Task: estimate the DFT-PBE result for RuPt2Ni (P4/mmm) (-3.6% uniaxial strain along [110]).
Answer: average volume per atom 14 Å³ per atom

Q: What does PBE+U give for Gd8O8S3Te (P4/mmm, tetragonal)?
A: The formation energy is -3.3 eV atom⁻¹.

Q: What does DFT-PBEsol give for Al2NP (R3m, rhombohedral) (+1% uniaxial strain along [1-100])?
A: The E(ε) − E(0) is 0.409 meV per atom and the applied uniaxial stress (σ > 0 for tension) is 1.066 GPa.

Q: What does GW (G0W0 from PBE) give for rock-salt potassium hydride?
A: The calculated direct band gap is 5.950 eV.